Simulation summary

compound  symmetry  system  method  remark  theoretical band gap Eg [eV]
cubic perovskite BaNbO₃  -  (110) in-plane biaxial strain of -2%  GGA-PBEsol  -  0.00
NSnTi₂  #194  (0001) in-plane biaxial strain of +2%  N12  -  0.00
O1-NiO2  P-3m1  +3% uniaxial strain along [0001]  optB86b-vdW  doubtful: it relaxed to a cell whose proportions differ from the given one's by over 8%  0.81
S₂Sc₃  #166  (10-10) in-plane biaxial strain of -3%  LDA  -  0.00